{"compound": "S₂SnTe₂Zr", "space_group": "Pm", "system": "freestanding sheet, 5-layer stack", "method": "HSE06+D3(BJ)", "calculated E_gap [eV]": 0.0}
{"compound": "Te₂V₃", "space_group": "I4/mmm", "system": "freestanding sheet, number of layers: 1", "method": "r2SCAN+D3(BJ)", "vacuum work function [eV]": 3.9}
{"compound": "Ca2Cu2Ga", "space_group": "C2/c", "method": "HSEsol", "calculated E_gap [eV]": 0.0}
{"compound": "La₈OPd₂S₃Se₂", "space_group": "C2/m", "method": "GGA-PBEsol", "volume per atom [Å³/atom]": 25}
{"compound": "Ir₂O₈TiW", "space_group": "Cmm2", "system": "neutral oxygen vacancy defect (site 4 of 4), 24-atom cell, μi = μi(pure element)", "method": "GGA-PBEsol", "defect formation enthalpy ΔHf [eV]": 4.0}
{"compound": "ordered Cd₀.₁₂₅Zn₀.₈₇₅S₀.₈₇₅Se₀.₁₂₅", "space_group": "Pm", "system": "neutral sulfur vacancy defect (site 1 of 7), 32 atoms/cell", "method": "HSE06", "calculated largest energy gap near the Fermi level [eV]": 2.248, "calculated HOMO-LUMO gap [eV]": 2.248}
{"compound": "Rb2LaOsO6", "space_group": "Fm-3m", "system": "(110) surface, 6.0 Å film", "method": "GGA-PBEsol", "surface formation energy [J m⁻²]": 0.7}
{"compound": "BGa₂N₂P", "space_group": "Imm2", "method": "MVS", "calculated E_gap [eV]": 1.6}
{"compound": "MnP-type nickel monogermanide", "system": "(001) surface plane, 8.6 Å thick film", "method": "GGA-PBEsol", "vacuum work function [eV]": 4.6}
{"compound": "LaCuO2", "space_group": "P63/mmc", "system": "Lu substituting for La, 1 in 8", "method": "SCAN+rVV10", "remark": "doubtful: the cell isn't fully relaxed", "calculated largest energy gap near the Fermi level [eV]": 2.744, "calculated HOMO-LUMO gap [eV]": 2.744}
{"compound": "CoGeIrTi", "space_group": "I4̄m2", "system": "neutral titanium-on-germanium antisite defect, 32 atoms/cell", "method": "r²SCAN", "remark": "doubtful: the moment doesn't fit the electron count, so bands are partly filled on this k-mesh", "net spin magnetization integrated over the cell [μ_B]": 1.312, "maximum spin magnetic moment on a single atom [μ_B]": 0.524}
{"compound": "ordered ScAs₀.₅Sb₀.₅", "space_group": "C2/m", "method": "r²SCAN", "volume per atom [Å³/atom]": 23}
{"compound": "ordered Hf₀.₇₅Ti₀.₂₅Te₂", "space_group": "R3̄m", "system": "freestanding sheet, 2-layer stack", "method": "HSE06+D3(BJ)", "remark": "doubtful", "density of states within about 0.2 eV of the Fermi energy [states/eV per atom]": 0.130}
{"compound": "lithium metagallate (LiGaO₂)", "space_group": "I4̄2d", "method": "r2SCAN+D3(BJ)-ATM", "enthalpy of formation [eV atom⁻¹]": -2.2}
{"compound": "Bi₂GeS₄", "space_group": "R3̄m", "method": "HSE06", "calculated direct band gap [eV]": 1.218}
{"compound": "Mg2Pb4S3Se3", "space_group": "P1", "system": "Sb substituting for S (site 2 of 3), 1 in 6", "method": "GGA-PBEsol", "energy of substitution [eV]": 2.1}
{"compound": "As₅Ga₆P", "space_group": "R3", "system": "neutral phosphorus-on-gallium antisite defect (site 1 of 4), 24-atom cell, μi = μi(pure element)", "method": "GGA-PBEsol", "defect formation enthalpy ΔHf [eV]": 2.3}
{"compound": "Sc4Ru3Si", "space_group": "P4/mmm", "system": "(110) surface, 4.6 Å film", "method": "r2SCAN+SOC", "density of states within about 0.2 eV of the Fermi energy [states/eV per atom]": 0.849}
{"compound": "Ag₂AsBiCu₄Se₈", "space_group": "Amm2", "method": "GGA-PBEsol", "density of states within about 0.4 eV of the Fermi energy [states/eV per atom]": 0.479, "mixing energy relative to AgCu₂AsSe₄ and AgCu₂BiSe₄ in the I4̄2m structure [meV/atom]": 9.305}
{"compound": "ZnSc2SnN4", "space_group": "Pm", "method": "GGA-PBEsol", "remark": "doubtful", "εs": 14}
{"compound": "GaSc₃Zn₂", "space_group": "P4/mmm", "method": "r²SCAN", "lattice constant a [angstrom]": 3.335, "lattice parameter c [angstrom]": 9.982}
{"compound": "CoFe₃Ni₆Pd₂", "space_group": "Pm", "method": "GGA-PBEsol", "density of states within about 0.4 eV of the Fermi energy [states/eV per atom]": 0.820, "spin polarisation in the vicinity of the Fermi level [%]": -56.77, "maximum spin magnetic moment on a single atom [μ_B]": 2.949}
{"compound": "AgAuCu₂In₈", "space_group": "I4/mmm", "method": "HSE12+SOC", "density of states within about 0.4 eV of the Fermi energy [states/eV per atom]": 0.298, "mixing energy relative to AuCuIn₄ and AgCuIn₄ in the P4/mmm structure [meV/atom]": 2.086}
{"compound": "Au₃Pt", "space_group": "I4/mmm", "system": "(100) surface plane, 4.1 Å thick film", "method": "HSE06", "calculated E_gap [eV]": 0.0}